AlRhF6 (R-3) by PBEsol (remark: without LO-TO splitting) → top optical phonon 645 cm⁻¹